Compound  Space group  System  expt.  Functional  Result
B1 MgTe  -  initial structure: P3121  MgTe (phase not stated): formation enthalpy = -50 kcal/mol (298 K)  r²SCAN+D3(BJ)-ATM  ΔHf -1.0 eV/atom
PtAuRuAl  No. 47  external pressure of 9 GPa  -  GGA-PBEsol  electronic DOS in a window of about ±0.2 eV centered on the Fermi energy 0.832 states/eV per atom; mean carrier speed at the Fermi energy 3.896 10⁵ m/s
GeO₂  No. 20  -  GeO2 (phase not stated): density = 4.228 g/cm³ (given as specific gravity)  GGA-PBE  lattice parameter along the a axis 5.091 Å; b 9.163 Å; cell parameter along the c axis 8.754 Å; calculated density 3.404 g/cc; mean nearest-neighbour (NN) spacing 1.768 Å; shortest Ge–X distance (X any atom) 1.757 Å
LaYAl₂O₆  No. 123  -  -  SevenNet-l3i5 (machine-learned potential)  incompressibility 198 GPa
Hg₄SSeTe₂  No. 111  -  -  Stillinger-Weber (force field)  C44 20.92 GPa; isotropic Poisson ratio (VRH) 0.348; speed of sound (longitudinal, polycrystalline) 2.963 km/s; vt (polycrystal) 1.430 km/s; elastic-constant Debye temperature TD 154.1 K
CdHgSeTe  No. 160  -  -  PET-OMAD-S (machine-learned potential)  cell volume per atom 31 Å³ per atom
Pt₇Cu  No. 225  -  -  GFN1-xTB (tight binding)  speed of sound (longitudinal, polycrystalline) 3.236 km/s; vt (polycrystal) 0.674 km/s; elastic-constant Debye temperature TD 89.60 K
Pb2ZrTiO6  P4mm  +2.25% uniaxial strain along [110]  -  PET-MAD-S 1.6 (machine-learned potential)  cell volume per atom 14 Å³ per atom
InGa₂AlO₆  No. 146  uniaxially strained by +1.5% along [0001]  -  GGA-PBEsol  lattice parameter along the a axis 5.072 Å; cell parameter along the c axis 13.68 Å; calculated density 6.165 g/cc; mean nearest-neighbour (NN) spacing 1.937 Å; min. O–1NN distance 1.902 Å; distance from O to its farthest first-shell neighbor 2.271 Å
Co  No. 225  -  bulk modulus = 187 GPa (fcc)  r²SCAN+rVV10  incompressibility 224 GPa
FeCo₅  No. 8  -  -  GGA-PBEsol  lattice parameter along the a axis 9.069 Å; b 2.458 Å; cell parameter along the c axis 5.847 Å; calculated density 9.264 g/cc; mean nearest-neighbour (NN) spacing 2.430 Å; lattice parameter β (conventional cell) 105.4 °
NiAs-type CrTe  P63/mmc  no spin  -  GGA-PBE  electronic DOS in a window of about ±0.4 eV centered on the Fermi energy 1.109 states/eV per atom